First-principles data

Within r2SCAN, Zr3CSb (Cmcm, orthorhombic) is found to have a shear modulus of 81.7 GPa, a Young's modulus of 205 GPa, a Poisson ratio of 0.26, a density of 7.20 g/cm³, a hydrostatic bulk modulus of 139 GPa and a universal anisotropy index of 0.50.